When F on O's site next to a vacancy of O in alpha-quartz SiO2 (space group P3221) (charge 0, spin 1/2, about C1 symmetry, nucleus: O with 2 Si at 1.61 to 1.62 Å, 3.41 Å from the atom with the most spin) is calculated with DFT-HSE06, the p contribution to the site's PAW-sphere spin magnetisation is 0.010 electrons.
We ran HSE06 on r2SCAN+rVV10 geometries on the polar Pca2₁ phase of Hf₀.₂₅Zr₀.₇₅O₂ with 3.12 cat.% Ce (stress-free, one quasi-random Zr24Hf7CeO64 cell) (remark: not checked against measurements) and found that its calculated energy gap (counting any defect levels) is 4.04 eV.